Simulation summary

According to DFT (r2SCAN), AgNi5Sc6 (Cmmm, orthorhombic) has a maximum ρλ over the transport axes of 8.94 ×10⁻¹⁶ Ω m².
According to DFT (r2SCAN), La2Si3Zn (P-6m2, hexagonal) has a single-crystal elastic constant C11 of 160 GPa, a single-crystal elastic constant C12 of 54.8 GPa, a single-crystal elastic constant C13 of 45.3 GPa, a single-crystal elastic constant C33 of 134 GPa and a single-crystal elastic constant C44 of 65.8 GPa.
At the DFT (r2SCAN) level, AuS2SeY4 (P2/m, monoclinic) shows a partial DOS of Y 4d states at EF per eV and Y atom of 0.83, a partial DOS of Au 5d states at EF per eV and Au atom of 0.065, a partial DOS of Se 4p states at EF per eV and Se atom of 0.089 and a partial DOS of S 3p states at EF per eV and S atom of 0.099.
At the DFT (r2SCAN) level, Cu5Sc6Zn (Cmmm, orthorhombic) shows a dNN(Sc–Cu) of 2.79 Å and a dNN(Sc–Zn) of 2.84 Å.
At the DFT (r2SCAN) level, B2GaO6Sc (R-3, rhombohedral) shows a non-SOC r2SCAN band gap of 5.04 eV.
At the DFT (r2SCAN) level, Ag5Al2Ga2 (C2/m, monoclinic) shows an imaginary part of the interband dielectric function at 0.5 eV of 109, an imaginary part of the interband dielectric function at 0.75 eV of 79, an imaginary part of the interband dielectric function at 1 eV of 58, an imaginary part of the interband dielectric function at 1.25 eV of 42, an imaginary part of the interband dielectric function at 1.5 eV of 35 and an imaginary part of the interband dielectric function at 2 eV of 22.
At the r2SCAN+rVV10 level, Bi2Sb2Se3Te3 (R3m, rhombohedral) shows an energy offset between the first and second valence bands of 0.32 eV.
At the DFT (r2SCAN) level, Ru5Sc2Si2W (P4/mbm, tetragonal) shows a calculated fundamental gap including spin–orbit effects of 0.00 eV.